Computed values

InPt6Sc [P4/mmm, #123] by vdW-DF2 => volume 18 Å³ per atom
Cs2OsCl5Br [I4mm], (100) surface, 3.6 Å film by r2SCAN => ionization potential 5.3 eV
ordered Ga0.625Al0.375Sb [Amm2, #38], V_{Ga}^{×} center (site 2 of 3), 32-atom supercell, referenced to the pure elements by PET-OMAD-S (machine-learned potential) => defect formation energy 2.1 eV
(110)-oriented ordered Ge0.75Si0.25 surface [I-42d, #122], 7.9 Å thick hydrogen-passivated film by HSE06 => electron affinity 3.0 eV
AgPd8, (100)-cut slab, ~8 Å thick ({110} of the parent cubic lattice), outermost Pd replaced by Co by LDA => density of states within about 0.2 eV of the Fermi level 1.332 states/eV per atom, spin polarisation near the Fermi level -78.11 %, largest spin moment on one atom 2.076 μB
AuCoS2 [P2/c, #13], Pb_{Au} center, sublattice concentration 1/8 by PET-MAD-S 1.6+D3(BJ) (machine-learned potential) => substitution energy -0.2 eV
ordered NaLiMg0.5Zn0.5Te2 [Cm, #8] by PBEsol => volume 27 Å³ per atom
AgBaSbSe3 [P21/m, #11] by N12-SX => calculated band gap 1.4 eV
(100)-oriented Cl6HgMnRb2 surface [Fm-3m, #225], thickness t = 14.4 Å by r²SCAN+rVV10 (remark: not the ground state) => electron affinity 5.1 eV
MoFeCo3 [P1] by PBEsol (remark: doubtful: it relaxed to a cell whose proportions differ from the given one's by over 8%) => density of states within about 0.4 eV of the Fermi level 1.288 states/eV per atom, spin polarisation near the Fermi level -16.33 %, shear modulus (Hill average) 102.0 GPa, Young's modulus (Hill average) 266.8 GPa, largest spin moment on one atom 2.125 μB, energy of mixing from MoFe4 and MoCo4 in the I4/m structure 54.76 meV/atom
(110)-oriented BiNbO4 surface [Cmc21, #36], thickness t = 3.8 Å by r2SCAN => electron affinity 3.7 eV
FeB-type HfSi by LAK => density of states within about 0.4 eV of the Fermi level 0.240 states/eV per atom